Simulation summary

- aluminum–ligand bond scission Al(N(CH₃)₂)Cl₂* → AlCl₂* + N(CH₃)₂* on Al/Ni-terminated NiAl(110): harmonic transition-state theory on optB88-vdW//rev-vdW-DF2 (remark: the same calculation in rev-vdW-DF2 missed its lab check on barriers) log10 of the rate constant of the forward reaction in s⁻¹ at 200 °C 3.9, log10 of the rate constant of the forward reaction in s⁻¹ at 300 °C 5.7, log10 of the rate constant of the forward reaction in s⁻¹ at 400 °C 6.9, log10 of the reverse rate coefficient in s⁻¹ per surface site at 300 °C, for unit coverages of the reacting species 11.9, base-10 logarithm of the reactive sticking coefficient at 300 °C 0.0
- the reaction CH3NHC* → CH3NC* + H* on Ir(111): harmonic transition-state theory on optB88-vdW//rev-vdW-DF2 (remark: the same calculation in rev-vdW-DF2 missed its lab check on barriers) log10 of the rate constant of the forward reaction in s⁻¹ at 200 °C -0.5, log10 of the rate constant of the forward reaction in s⁻¹ at 300 °C 1.6, log10 of the rate constant of the forward reaction in s⁻¹ at 400 °C 3.2, log10 of the reverse rate coefficient in s⁻¹ per surface site at 300 °C, for unit coverages of the reacting species 2.3
- elementary step CH₃C(CH₂)CHC(CH₃)CH₂O* + * → CH₃C(CH)CHC(CH₃)CH₂O* + H* on Ru(0001): harmonic transition-state theory on RPBE//rev-vdW-DF2 log10 of the rate constant of the forward reaction in s⁻¹ at 200 °C 10.9, log10 of the rate constant of the forward reaction in s⁻¹ at 300 °C 11.3, log10 of the rate constant of the forward reaction in s⁻¹ at 400 °C 11.7, log10 of the reverse rate coefficient in s⁻¹ per surface site at 300 °C, for unit coverages of the reacting species 5.7
- Mo(321)-mediated conversion of the SiOC(CH₃)(CHC(CH₃)(O)) adsorbate to acetylacetonate and Si adspecies, acac: acetylacetonate: harmonic transition-state theory on rev-vdW-DF2 (remark: this method missed its lab check on barriers) log10 of the rate constant of the forward reaction in s⁻¹ at 200 °C 12.5, log10 of the rate constant of the forward reaction in s⁻¹ at 300 °C 12.5, log10 of the rate constant of the forward reaction in s⁻¹ at 400 °C 12.5, log10 of the reverse rate coefficient in s⁻¹ per surface site at 300 °C, for unit coverages of the reacting species 6.4
- CH₃C(CH₂)N(a) → CH₃C(CH)N(a) + H(a) on CoSi(100)-Co/Si: harmonic transition-state theory on RPBE//rev-vdW-DF2 log10 of the rate constant of the forward reaction in s⁻¹ at 200 °C 5.4, log10 of the rate constant of the forward reaction in s⁻¹ at 300 °C 6.7, log10 of the rate constant of the forward reaction in s⁻¹ at 400 °C 7.6, log10 of the reverse rate coefficient in s⁻¹ per surface site at 300 °C, for unit coverages of the reacting species 9.2
- Ti(NH₃)Br₄(a) → Ti(NH₃)Br₃(a) + Br(a) on TiN(100)-N/Ti: harmonic transition-state theory on r²SCAN+rVV10//rev-vdW-DF2 (remark: the same calculation in rev-vdW-DF2 missed its lab check on barriers) log10 of the rate constant of the forward reaction in s⁻¹ at 200 °C 4.7, log10 of the rate constant of the forward reaction in s⁻¹ at 300 °C 6.1, log10 of the rate constant of the forward reaction in s⁻¹ at 400 °C 7.0
- reaction Rh(CH2CHCHCH2)(Cp)* + O* → Rh(CH2CHCHCH2)* + cyclo[CH(O)CHCHCHCH]* on Rh(111): harmonic transition-state theory on RPBE//rev-vdW-DF2 (remark: a lower path, on which other bonds change too, may exist; only an estimate, as no saddle converged) log₁₀(k_1/s⁻¹), forward step, per site with θ = 1 for each adsorbed reactant, T = 200 °C -4.4, log₁₀(k_1/s⁻¹), forward step, per site with θ = 1 for each adsorbed reactant, T = 300 °C -1.5, log₁₀(k_1/s⁻¹), forward step, per site with θ = 1 for each adsorbed reactant, T = 400 °C 0.6, log10 of the reverse rate coefficient in s⁻¹ per surface site at 300 °C, for unit coverages of the reacting species 3.1
- the reaction Rh(CH2CCH2)(CO)2* → Rh(CO)2* + CH2CCH2* on Si-terminated MnP-type RhSi(011) (axes b < a < c): harmonic transition-state theory on optB88-vdW//rev-vdW-DF2 (remark: the same calculation in rev-vdW-DF2 missed its lab check on barriers) log10 of the rate constant of the forward reaction in s⁻¹ at 200 °C 3.9, log10 of the rate constant of the forward reaction in s⁻¹ at 300 °C 5.6, log10 of the rate constant of the forward reaction in s⁻¹ at 400 °C 6.8, log10 of the reverse rate coefficient in s⁻¹ per surface site at 300 °C, for unit coverages of the reacting species 4.6
- Al(CH₃)₂Cl₂ + TaCl₄ → Ta(CH₃)Cl₄ + Al(CH₃)Cl₂ reaction with all species adsorbed on Al-terminated Al₃Ta(110): harmonic transition-state theory on optB88-vdW//rev-vdW-DF2 (remark: the same calculation in rev-vdW-DF2 missed its lab check on barriers; the program warned about an electronic state; the saddle is only one stage's, and another may be higher; DFT didn't follow the whole path; further bonds break past the saddle) log₁₀(k_1/s⁻¹), forward step, per site with θ = 1 for each adsorbed reactant, T = 200 °C -12.4, log₁₀(k_1/s⁻¹), forward step, per site with θ = 1 for each adsorbed reactant, T = 300 °C -8.3, log₁₀(k_1/s⁻¹), forward step, per site with θ = 1 for each adsorbed reactant, T = 400 °C -5.4
- dissociation of Al(CH₃CH(CH₂)CH₃)2(acac)* into Al(CH₃CH(CH₂)CH₃)(acac)* and CH₃CH(CH₂)CH₃* on Al/Sc-terminated Al₃Sc(111), acac: acetylacetonate: harmonic transition-state theory on RPBE//rev-vdW-DF2 (remark: the reactant is unbound in this method, so this means little) log10 of the rate constant of the forward reaction in s⁻¹ at 200 °C 0.1, log10 of the rate constant of the forward reaction in s⁻¹ at 300 °C 2.4, log10 of the rate constant of the forward reaction in s⁻¹ at 400 °C 4.0
- elementary step Ir(CH₂CHCH₂)₃* → Ir(CH₂CHCH₂)₂(CH₂CHCH)* + H* on IrAl(110) (Al/Ir termination, CH₂CHCH₂ precoverage 2.8 nm⁻²), 1.79 nm² of surface per periodic cell: harmonic transition-state theory on rev-vdW-DF2 (remark: this method missed its lab check on clean surfaces' barriers; may be too fast, as any rise to the separated fragments isn't counted) log10 of the rate constant of the forward reaction in s⁻¹ at 200 °C 8.5, log10 of the rate constant of the forward reaction in s⁻¹ at 300 °C 9.1, log10 of the rate constant of the forward reaction in s⁻¹ at 400 °C 9.6, log10 of the unblocked reaction probability per gas-surface encounter at 300 °C (no blocking by the layer) -3.0
- the reaction Al(CH3CH(CH2)CH3)2(CH3CH(CH3)O)* → Al(CH3CH(CH2)CH3)(CH3CH(CH3)O)* + CH3CH(CH2)CH3* on Al-terminated γ-TiAl(110): harmonic transition-state theory on optB88-vdW//rev-vdW-DF2 (remark: the same calculation in rev-vdW-DF2 missed its lab check on barriers) log10 of the rate constant of the forward reaction in s⁻¹ at 200 °C 11.7, log10 of the rate constant of the forward reaction in s⁻¹ at 300 °C 11.9, log10 of the rate constant of the forward reaction in s⁻¹ at 400 °C 12.0, log10 of the reverse rate coefficient in s⁻¹ per surface site at 300 °C, for unit coverages of the reacting species 9.6, base-10 logarithm of the reactive sticking coefficient at 300 °C 0.0
- reaction Ti(CH3CH(CH3)O)4* + H* → Ti(CH3CH(CH3)O)3* + CH3CH(CH3)OH* on Si-terminated C54-TiSi2(111): harmonic transition-state theory on rev-vdW-DF2 (remark: this method missed its lab check on barriers; the saddle is only one stage's, and another may be higher; DFT didn't follow the whole path) log₁₀(k_1/s⁻¹), forward step, per site with θ = 1 for each adsorbed reactant, T = 200 °C -4.1, log₁₀(k_1/s⁻¹), forward step, per site with θ = 1 for each adsorbed reactant, T = 300 °C -1.0, log₁₀(k_1/s⁻¹), forward step, per site with θ = 1 for each adsorbed reactant, T = 400 °C 1.2, log10 of the reverse rate coefficient in s⁻¹ per surface site at 300 °C, for unit coverages of the reacting species 3.3
- SiHCl* → SiH* + Cl* on the Mo/Si-terminated (110) surface of tetragonal MoSi₂: harmonic transition-state theory on RPBE//rev-vdW-DF2 log10 of the rate constant of the forward reaction in s⁻¹ at 200 °C 9.9, log10 of the rate constant of the forward reaction in s⁻¹ at 300 °C 10.4, log10 of the rate constant of the forward reaction in s⁻¹ at 400 °C 10.8, log10 of the reverse rate coefficient in s⁻¹ per surface site at 300 °C, for unit coverages of the reacting species 8.5
- cyclo[CCHCH(O)CH₂CH₂CH]_ad + O_ad → cyclo[CCCH₂CH₂CH(O)CH]_ad + OH_ad on the (110) surface of W: harmonic transition-state theory on r²SCAN+rVV10//rev-vdW-DF2 (remark: the same calculation in rev-vdW-DF2 missed its lab check on barriers) log₁₀(k_1/s⁻¹), forward step, per site with θ = 1 for each adsorbed reactant, T = 200 °C 1.8, log₁₀(k_1/s⁻¹), forward step, per site with θ = 1 for each adsorbed reactant, T = 300 °C 3.9, log₁₀(k_1/s⁻¹), forward step, per site with θ = 1 for each adsorbed reactant, T = 400 °C 5.3, log10 of the reverse rate coefficient in s⁻¹ per surface site at 300 °C, for unit coverages of the reacting species 6.7
- dissociation of adsorbed CH₃F into adsorbed CH₃ and an adsorbed F atom on Ni-terminated δ-Ni₂Si(100) (axes b < a < c): harmonic transition-state theory on optB88-vdW//rev-vdW-DF2 (remark: the same calculation in rev-vdW-DF2 missed its lab check on barriers) log10 of the rate constant of the forward reaction in s⁻¹ at 200 °C 0.4, log10 of the rate constant of the forward reaction in s⁻¹ at 300 °C 2.4, log10 of the rate constant of the forward reaction in s⁻¹ at 400 °C 3.8, log10 of the reverse rate coefficient in s⁻¹ per surface site at 300 °C, for unit coverages of the reacting species -8.1, base-10 logarithm of the reactive sticking coefficient at 300 °C -9.1
- scission of BBB* into B2* and B* on the (011) face of IrSi terminated by Si (axes b < a < c): harmonic transition-state theory on RPBE//rev-vdW-DF2 (remark: the saddle has no imaginary mode on a rigid slab) log10 of the rate constant of the forward reaction in s⁻¹ at 200 °C 5.9, log10 of the rate constant of the forward reaction in s⁻¹ at 300 °C 7.1, log10 of the rate constant of the forward reaction in s⁻¹ at 400 °C 8.0, log10 of the reverse rate coefficient in s⁻¹ per surface site at 300 °C, for unit coverages of the reacting species 9.1
- reaction Mo(C6H6)* → Mo* + C6H6* on Mo/N-terminated β-Mo2N(001): harmonic transition-state theory on optB88-vdW//rev-vdW-DF2 (remark: the same calculation in rev-vdW-DF2 missed its lab check on barriers; DFT didn't follow the whole path) log10 of the rate constant of the forward reaction in s⁻¹ at 200 °C 6.4, log10 of the rate constant of the forward reaction in s⁻¹ at 300 °C 7.3, log10 of the rate constant of the forward reaction in s⁻¹ at 400 °C 7.9, log10 of the reverse rate coefficient in s⁻¹ per surface site at 300 °C, for unit coverages of the reacting species 5.9
- reaction Co(CH₃)Cl* + H* → CoCl* + CH₄* on the Al/Co-terminated CoAl(110) surface: harmonic transition-state theory on rev-vdW-DF2 (remark: this method missed its lab check on barriers; the saddle is only one stage's, and another may be higher; DFT didn't follow the whole path) log₁₀(k_1/s⁻¹), forward step, per site with θ = 1 for each adsorbed reactant, T = 200 °C 6.7, log₁₀(k_1/s⁻¹), forward step, per site with θ = 1 for each adsorbed reactant, T = 300 °C 8.0, log₁₀(k_1/s⁻¹), forward step, per site with θ = 1 for each adsorbed reactant, T = 400 °C 8.9
- elementary step *COOH → *CO₂ + *H on the Ni/Si-terminated (010) facet of NiSi in the cell setting with b < a < c: harmonic transition-state theory on optB88-vdW//rev-vdW-DF2 (remark: the same calculation in rev-vdW-DF2 missed its lab check on barriers) log10 of the rate constant of the forward reaction in s⁻¹ at 200 °C 8.8, log10 of the rate constant of the forward reaction in s⁻¹ at 300 °C 9.5, log10 of the rate constant of the forward reaction in s⁻¹ at 400 °C 10.0, log10 of the reverse rate coefficient in s⁻¹ per surface site at 300 °C, for unit coverages of the reacting species 3.2
- SiCH₃* → CH₃* + Si* step on the Si-terminated NiSi₂(111) slab: harmonic transition-state theory on r²SCAN+rVV10//rev-vdW-DF2 (remark: the same calculation in rev-vdW-DF2 missed its lab check on barriers) log10 of the rate constant of the forward reaction in s⁻¹ at 200 °C 1.2, log10 of the rate constant of the forward reaction in s⁻¹ at 300 °C 3.2, log10 of the rate constant of the forward reaction in s⁻¹ at 400 °C 4.6, log10 of the reverse rate coefficient in s⁻¹ per surface site at 300 °C, for unit coverages of the reacting species -0.7
- transfer of one Cl atom from adsorbed cyclo[CH(SiCl₃)CHCHCHCH] to the surface, giving cyclo[CH(SiCl₂)CHCHCHCH]*, on the silicon-terminated (111) facet of CoSi₂: harmonic transition-state theory on RPBE//rev-vdW-DF2 (remark: the reactant is unbound in this method, so this means little) log10 of the rate constant of the forward reaction in s⁻¹ at 200 °C -0.7, log10 of the rate constant of the forward reaction in s⁻¹ at 300 °C 1.7, log10 of the rate constant of the forward reaction in s⁻¹ at 400 °C 3.4
- Al(C₂H₅)₂ + RuCl₄ → Al(C₂H₅)₂Cl + RuCl₃ reaction with all species adsorbed on Al-terminated RuAl(100): harmonic transition-state theory on optB88-vdW//rev-vdW-DF2 (remark: the same calculation in rev-vdW-DF2 missed its lab check on barriers) log₁₀(k_1/s⁻¹), forward step, per site with θ = 1 for each adsorbed reactant, T = 200 °C 11.6, log₁₀(k_1/s⁻¹), forward step, per site with θ = 1 for each adsorbed reactant, T = 300 °C 11.8, log₁₀(k_1/s⁻¹), forward step, per site with θ = 1 for each adsorbed reactant, T = 400 °C 11.9
- *MoCl₂ → *MoCl + *Cl on Mo₃Si(110) (Si-terminated): harmonic transition-state theory on r²SCAN+rVV10//rev-vdW-DF2 (remark: the same calculation in rev-vdW-DF2 missed its lab check on barriers) log10 of the rate constant of the forward reaction in s⁻¹ at 200 °C 8.6, log10 of the rate constant of the forward reaction in s⁻¹ at 300 °C 9.4, log10 of the rate constant of the forward reaction in s⁻¹ at 400 °C 10.0, log10 of the reverse rate coefficient in s⁻¹ per surface site at 300 °C, for unit coverages of the reacting species 10.8